Computed values

ScY2AlN4 (space group R-3m, rhombohedral)
functional: HSE12
theoretical direct band gap: 2.716 eV

Y2O3 (space group Pbcn, orthorhombic), at 20 gigapascals
functional: HSE
theoretical direct band gap: 6.133 eV
measured: Y2O3 (cubic, Ia-3) at ambient pressure: band gap = 5.6 eV